Computed values

r²SCAN+rVV10 run on α-cristobalite SiO2(101) with 4.9 single silanols per nm², reaction O-SiCl3* + NH3 → O-SiCl2(NH2)* + HCl (co-reactant's ligand exchange; following O-H* + SiCl4 → O-SiCl3* + HCl; the grafted Si is bonded to one O of the surface), 1.63 nm² cell (remark: this method missed its lab check on barriers) finished: activation barrier from the adsorbed state = 0.58 eV, TS energy vs. separated reactants = -0.16 eV, reverse barrier (from the adsorbed state) = 0.58 eV, overall kinetic barrier for reaction and desorption (largest cumulative climb between any state and a later one) = 0.78 eV
r²SCAN+rVV10 run on clean silicon (001) 2×1 surface under an equibiaxial in-plane strain of −1.5%, reaction SiH4(g) → SiH3* + H* (dissociative adsorption) at the two atoms of one dimer (bare Si and bare Si), surface supercell of 2.29 nm² (remark: this method missed its lab check on barriers) finished: activation barrier from the adsorbed state = 0.26 eV, TS energy vs. separated reactants = -0.15 eV, activation energy for the back reaction = 2.09 eV
optB88-vdW//r²SCAN+rVV10 run on amorphous Al2O3 with 7.2 OH per nm², reaction [C6H5N]H* + Ru(EtCp)2 → [C6H5N]Ru(EtCp)* + EtCpH (Ru(EtCp)2 = bis(ethylcyclopentadienyl)ruthenium) at a full inhibitor layer of aniline (bound by aniline + OH* → C6H6N* + H2O; 4.5 per nm²), less one molecule per cell,, 1.11 nm² cell (remark: not checked against measurements; a higher saddle may lie on the way; crowded by its periodic images; one patch of a glass that a learned potential made; the slab has a lower form) finished: Ea from the adsorbed state = 3.81 eV
RPBE//r²SCAN+rVV10 run on beta-Si₃N₄ (0001) surface bearing 6.0 NH₂ and 6.0 NH per nm², etch step (*N)2(*NH)Si(NH2) + H2O(g) → (*N)2(*NH)Si(OH) + NH3(g) (H2O replacing NH2), cell area 1.50 nm² (remark: r2SCAN+rVV10 missed its lab check on barriers) finished: intrinsic activation energy (relative to the adsorbed reactant) = 1.77 eV, ETS relative to the separated reactants = 1.64 eV, ETS − E_products(ads) = 2.18 eV
RPBE//r²SCAN+rVV10 run on H/Si(001)-(2×1), reaction Si2H6(g) + H* → Si2H5* + H2(g) (exchange with a surface group; the molecule's Si atom gives one of its own H atoms to the leaving group, and takes the surface's) at a surface Ge atom next to Ge, surface supercell of 2.36 nm² (remark: not checked against measurements) finished: activation barrier from the adsorbed state = 1.91 eV, TS energy vs. separated reactants = 2.30 eV, barrier for the back reaction of the adsorbed products = 2.19 eV, overall kinetic barrier for reaction and desorption (largest cumulative climb between any state and a later one) = 2.30 eV
RPBE//r²SCAN+rVV10 run on amorphous HfO₂ (6.7 F nm⁻²), ligand transfer F* + NbCl5 → Cl* + NbFCl4, which hands Cl to a top Hf atom (originally bonded to 5 F and 1 O), cell area 1.19 nm² (remark: r2SCAN+rVV10 missed its lab check on barriers; a higher saddle may lie on the way; a lower path may exist; one patch of a glass that a learned potential made; the barrier may be largely the molecule's release from another site; the surface is metastable, as it has a lower form) finished: intrinsic activation energy (relative to the adsorbed reactant) = 0.45 eV, ETS relative to the separated reactants = 1.17 eV, ETS − E_products(ads) = 0.31 eV